[TPSSh] Ga₅AlN₅As (P3m1), neutral As-site vacancy (VAs), supercell of 48 atoms: total magnetization of the cell = 1 Bohr magnetons, maximum local spin moment = 0.156 Bohr magnetons
[HSE06] Na₂FeSe₂ (Ibam), neutral Fe interstitial (Feᵢ), supercell of 30 atoms (remark: not the ground state): total magnetization of the cell = 26 Bohr magnetons, maximum local spin moment = 3.482 Bohr magnetons
[TPSS] hexagonal InGaO₃, Ca at the In position (CaIn), 1 of 6 replaced: total magnetization of the cell = 1 Bohr magnetons, maximum local spin moment = 0.067 Bohr magnetons
[PBEsol] BaMg₂As₂O₈ (R3̄), Sn at the As position (SnAs), 1 of 8 replaced: total magnetization of the cell = 1 Bohr magnetons, maximum local spin moment = 0.535 Bohr magnetons
[PBEsol] Na₂AgSbBr₆ (R3), neutral Br-site vacancy (VBr) (site 2 of 2), supercell of 30 atoms: total magnetization of the cell = 1 Bohr magnetons, maximum local spin moment = 0.381 Bohr magnetons
[PBEsol+SOC] RuAl2 (Fddd), Co substituting for Al, 1 in 16 (remark: doubtful: the moment doesn't fit the electron count, so bands are partly filled on this k-mesh): total magnetization of the cell = 2.783 Bohr magnetons, maximum local spin moment = 1.663 Bohr magnetons, largest absolute orbital contribution to an atom's magnetic moment = 0.143 Bohr magnetons
[PBEsol+SOC] wolframite-type magnesium molybdate, Pb at the Mo position (PbMo), 1 of 4 replaced: total magnetization of the cell = 1.999 Bohr magnetons, maximum local spin moment = 0.541 Bohr magnetons, largest absolute orbital contribution to an atom's magnetic moment = 0.002 Bohr magnetons
[r²SCAN+D4] Cs₂BaThS₄ (P2/m), neutral Cs-site vacancy (VCs) (site 1 of 2), supercell of 32 atoms (remark: doubtful): total magnetization of the cell = 0.325 Bohr magnetons, maximum local spin moment = 0.030 Bohr magnetons
[r²SCAN+D4] KMg₄Sb₃ (P4/mmm), Cu at the Mg position (CuMg), 1 of 16 replaced (remark: doubtful): total magnetization of the cell = 0.250 Bohr magnetons, maximum local spin moment = 0.045 Bohr magnetons
[PBEsol] LuScTa2O8 (P2), Mo substituting for Ta (site 2 of 2), 1 in 4: total magnetization of the cell = 1 Bohr magnetons, maximum local spin moment = 0.776 Bohr magnetons
[PBEsol] wolframite indium orthotantalate (P2/c), Ge at the Ta position (GeTa), 1 of 4 replaced: total magnetization of the cell = 1 Bohr magnetons, maximum local spin moment = 0.257 Bohr magnetons
[r2SCAN] RbCrC2O6 (R-3), neutral Cr vacancy, 40-atom cell: total magnetization of the cell = 6 Bohr magnetons, maximum local spin moment = 2.128 Bohr magnetons